r²SCAN+rVV10 gives a free-standing (100) film of 6 cation layers cut from polar orthorhombic (Pca21) ZrO2 (polar axis c, 1×2 cell, bare, doped with 1 Y for Zr and 1 interstitial H per 51 Å² cell, dopants in the second cation layer) (remark: this method missed its lab check; the doped film is only metastable; includes a move of the H to the surface; the doped film is only metastable with the dopants in the middle) an Y segregation energy relative to the slab centre (negative if favourable) of -1.044 eV per Y. PBEsol predicts that a monolayer of NbOCl$_{2}$ isostructural with NbOI$_{2}$ (-2% uniaxial strain along the metal-oxygen chain axis, other axis clamped, relaxed from a polar start) (remark: not checked against measurements; it has no polar well) has a valence-band maximum (VBM) vs. vacuum above the slab of -5.978 eV and a CBM vs. vacuum (top surface) of -5.290 eV. r²SCAN+rVV10 gives the etch step (*Ge)2(*GeH)Ge(OH) + HCl(g) → (*Ge)2(*GeH)GeCl + H2O(g) (HCl replacing OH) on Ge(100)-(2×1), with one OH and one H on each dimer, and every OH on the same side of the row (at the Ge that starts bonded to O at 1.80, Ge at 2.44, Ge at 2.45 and Ge at 2.52 Å, whose 1.80 Å bond breaks, 1.28 nm² cell) (remark: a proton is already shared or passed in the adsorbed state) a ZPE correction to the reactant adsorption energy of 0.13 eV. r²SCAN gives V$_\text{Ca}$-O$_\text{i}$ in calcium monosilicide [Cmcm, orthorhombic] (remark: only metastable, as the same atoms are lower as a pair) a relaxation volume in a 192-site supercell of 4.6 Å³, a shortest defect–Si distance of 1.66 Å, an O defect to vacant-site-center distance of 2.49 Å and a net atomic charge of the O defect atom from Bader analysis of -1.62 e. harmonic transition-state theory on rev-vdW-DF2 predicts that dissociation of adsorbed Al(N(CH$_{3}$)$_{2}$)F into adsorbed AlF and adsorbed N(CH$_{3}$)$_{2}$ on Al-terminated D023-ZrAl$_{3}$(110) (remark: this method missed its lab check on barriers) has a log10 of the forward rate coefficient in s⁻¹ at 200 °C of 4.4, a log10 of the forward rate coefficient in s⁻¹ at 300 °C of 6.0, a log10 of the forward rate coefficient in s⁻¹ at 400 °C of 7.1 and a log10 of the reverse reaction rate per site in s⁻¹ at unit coverages and 300 °C of 7.0. PBE0-D3(BJ) on r²SCAN+rVV10 geometries gives glassy La$_{2}$Si$_{2}$O$_{7}$ (5 cells, 110 atoms per cell) (remark: a learned potential made the glass) a calculated median zone-centre band gap, inclusive of band-tail states of 6.59 eV. r²SCAN+rVV10 gives InCl3 adsorbed on bare monoclinic HfO2(-111) (coverage 0.76 per nm², intact) (remark: not checked against measurements; counts from the monomer, though the vapour can be largely dimers) a ΔE$_{ads}$ (negative means binding) of -3.06 eV. harmonic transition-state theory on RPBE//rev-vdW-DF2 predicts that the reaction Rh(C2H4)2(Cp)* → Rh(C2H4)2* + (Cp)* on Rh(211) precovered with 1.7 (Cp) per nm² (surface cell area 1.78 nm²) (remark: the saddle has no imaginary mode on a rigid slab; the search may have missed a lower arrangement of the layer; the saddle is mainly another motion than the bond's breaking; may be too fast, as any rise to the separated fragments isn't counted) has a log10(reaction probability per collision from the gas) at 300 °C, site blocking by the layer ignored of -13.7. r²SCAN predicts that an O atom (bonded to 1 In, 1 Ga and 2 Zn; 3.18 Å from the defect) at two interstitial H from a split H2 (charge 0; as one H on metal and a hydroxyl; the metals nearest to either H are In at 1.9 Å, Zn at 2.4 Å, Zn at 2.4 Å, Zn at 2.5 Å and Zn at 2.5 Å) in amorphous InGaZnO_x (In/Ga/Zn molar ratio 2/1/2) (remark: not checked against measurements; a learned potential made the glass; with the core hole its sign may differ) has a ΔE$_{B}$(O 1s, initial state) with respect to the pristine-film O average of 0.53 eV and an O 1s binding energy shift in the initial-state approximation, relative to the same atom without the defect of 0.29 eV. r²SCAN on HSE06 geometries gives the W$_\text{Hf}$ defect in ordered Hf$_{0.5}$Zr$_{0.5}$O$_{2}$ [Pc, monoclinic] (polar orthorhombic phase, Hf and Zr in alternate (001) planes, charge 0, spin 1, about C1 symmetry, nucleus: Zr with 7 O at 2.04 to 2.26 Å, 3.44 Å from the atom with the most spin) (remark: hardly checked against measurements for such a metal; the isotropic part lacks core polarization; in a test radical the isotropic part was over 25% off the all-electron value) a b(⁹¹Zr) (axial hf coupling, A∥ = a + 2b) of -0.28 MHz. HSE06-D3(BJ)//r²SCAN+rVV10 gives the reaction Y* + 3 F* + SiH4(g) → Y vacancy + YHF2(g) + SiH3F(g) at a top Y atom (originally bonded to 3 O and 3 F) on F-terminated bixbyite Y$_{2}$O$_{3}$(111) (3.1 F nm⁻²) (1.94 nm² surface cell) (remark: r2SCAN+rVV10 missed its lab check on which materials etch) an energy change of the overall reaction per etched atom of 9.78 eV. r²SCAN+rVV10 gives polar orthorhombic (Pca21) ZrO2 with Nd on 6.25% of the cation sites and compensating vacancies on 1.56% of the O sites ((001) film at -2% biaxial strain, one quasi-random Zr30Nd2O63 cell) a density of 6.237 g/cc and an effective infrared-active mode frequency of 305 cm-1. r²SCAN on HSE06 geometries gives Ag on Ga's site in wurtzite GaN [P63mc] (charge -1, spin 1/2, about C3v symmetry, nucleus: N with 4 Ga at 1.96 Å, 5.35 Å from the atom with the most spin) a ¹⁴N nuclear quadrupole coupling constant of 0.10 MHz and a Voronoi spin population of the atom of 0.010 electrons. DD-RSH-CAM gives interstitial Ni in zinc-blende CdS [F-43m] (remark: a lower state may be missing; this method missed its lab check on levels) a zero-phonon line for hole capture in charge state +1 of 2.20 eV, an E$_{rel}$ (h⁺ capture at q = +1) of 0.56 eV, a mean energy of the phonons coupled to hole capture by a centre of charge +1 of 27 meV, a S (Huang–Rhys, lower bound) for h⁺ capture at q = +1 of 21.1, a classical hole capture barrier (q = +1) of 1.20 eV and a peak emission energy E$_{em}$ for hole capture at charge +1 (if radiative) of 1.64 eV. r²SCAN predicts that N diffusion along the coincidence interface of Ir(111) with N-terminated wurtzite AlN(000-1) (periodic interface cell with 4:3 surface cells, 30° between the lattices, AlN strain 1% × 1%) (remark: this method missed its lab check; an idealized interface) has an energy of the segregated solute minus that at its most stable site in bulk Ir of -1.74 eV. HSE06-D3(BJ)//r²SCAN+rVV10 with a ωB97M-V cluster correction predicts that the etch step (*Ge)2(*GeH)Si(OH) + HF(g) + HF(g) → (*Ge)2(*GeH)SiF + HF(g) + H2O(g) (HF replacing OH, with a second HF as the proton's relay) on (OH + H)/Si$_{0.5}$Ge$_{0.5}$(100) (one Si–OH and one Ge–H per dimer, alternate sides of the row) (at the Si atom initially bonded to one O (1.66 Å) and three Ge (2.39, 2.39, 2.46 Å), 1.66 Å bond cleaved, 1.22 nm² surface cell) (remark: not checked against measurements; one random arrangement of the alloy) has an E(slab with both reactants co-adsorbed) − E(slab) − ΣE(isolated molecules) of -1.28 eV.